DFT results

- wurtzite indium nitride in P63mc, #186, (11-20) face, 5.4 Å slab: PET-OMAD-S+D3(BJ) (machine-learned potential) surface formation energy 1.8 J/m^2
- InGaAlN3 in Cm, #8, (010) face, 9.7 Å slab: DFT-PBE (remark: doubtful: it includes the strain energy of another functional's geometry) surface formation energy 1.7 J/m^2
- CuPt-ordered In0.5Ga0.5P, (11-20) face, 6.1 Å slab: DFT-PBE surface formation energy 0.6 J/m^2
- wurtzite CdO in P63mc, (10-10) surface, 12.6 Å film: MACE-MPA-0+D3(BJ) (machine-learned potential) surface formation energy 0.9 J/m^2; vs experimental value: CdO (Fm-3m): mean surface energy = 0.5 J/m² (rough surface enthalpy from heat of dissolution of powder, heat of solution calorimetry)
- Mg2Ti3O8 in C2/m, #12, (100) face, 9.7 Å slab: DFT-PBEsol (remark: doubtful: it includes the strain energy of another functional's geometry) surface formation energy 0.6 J/m^2
- TiTaRu4Al2 in R-3m, #166, (11-20) face, 10.7 Å slab: PET-OMAD-S (machine-learned potential) surface formation energy 2.7 J/m^2
- body-centered cubic tungsten, (111) face, 14.6 Å slab: LDA (VWN) (remark: doubtful: it includes the strain energy of another functional's geometry) surface formation energy 3.9 J/m^2; vs experimental value: W (bcc, Im-3m): mean surface energy = 2.8 J/m²
- C40 niobium digermanide, (0001) face, 6.8 Å slab: PBE+rVV10L (remark: doubtful: it includes the strain energy of another functional's geometry) surface formation energy 2.0 J/m^2
- PdNiGe2 in P21/m, (010) surface, 3.5 Å film: DFT-PBEsol surface formation energy 1.3 J/m^2
- Hf3As2S3 in P-62m, #189, (10-10) face, 6.2 Å slab: PW91 (remark: doubtful: it includes the strain energy of another functional's geometry) surface formation energy 1.6 J/m^2
- t-zirconia, (101) face, 8.8 Å slab: PET-MAD-S 1.6 (machine-learned potential) surface formation energy 1.3 J/m^2; vs experimental value: ZrO2 (tetragonal, P42/nmc): mean surface energy = 0.9 J/m² (nanostructure, surface enthalpy, nanocrystalline samples, area from XRD crystallite size, oxide melt solution calorimetry)
- GaAl4AsSb4 in P1, #1, (010) face, 4.3 Å slab: DFT-r2SCAN surface formation energy 0.5 J/m^2
- TiTa2 in P-3m1, #164, (0001) face, 8.5 Å slab: DFT-PBEsol surface formation energy 2.9 J/m^2
- HfTiC in Cmmm, #65, (010) face, 15.3 Å slab: DFT-r2SCAN surface formation energy 2.7 J/m^2
- rock salt tin selenide, (001) face, 11.9 Å slab: DFT (LDA) surface formation energy 0.3 J/m^2
- TaSiC2 in P3m1, #156, (11-20) face, 9.7 Å slab: DFT (LDA) (remark: doubtful: it includes the strain energy of another functional's geometry) surface formation energy 2.3 J/m^2
- 2H-CuGaO2 in P63/mmc, (10-10) surface, 10.2 Å film: DFT (LDA) surface formation energy 1.0 J/m^2
- tungsten phosphide in I41md, #109, (100) face, 6.4 Å slab: DFT-PBEsol surface formation energy 2.5 J/m^2
- RhNiAl2 in P4/mmm, #123, (110) face, 6.2 Å slab: MACE-MPA-0 (machine-learned potential) surface formation energy 1.6 J/m^2
- Hf2TaC3 in C2/m, #12, (100) face, 20.4 Å slab: DFT-PBE (remark: doubtful: it includes the strain energy of another functional's geometry) surface formation energy 1.6 J/m^2
- rutile HfO2 in P42/mnm, (100) surface, 12.1 Å film: DFT-PBE surface formation energy 1.2 J/m^2
- beta-yttrium disilicate in C2/m, #12, (110) face, 16.3 Å slab: DFT-PBEsol (remark: doubtful: it includes the strain energy of another functional's geometry) surface formation energy 1.2 J/m^2
- beta-Sn3N4 in P63/m, (0001) surface, 3.4 Å film: PET-OMat-S (machine-learned potential) surface formation energy 0.8 J/m^2
- ordered Ga0.6Al0.4As in R3m, #160, (11-20) face, 4.0 Å slab: DFT-r2SCAN (remark: doubtful: it includes the strain energy of another functional's geometry) surface formation energy 0.6 J/m^2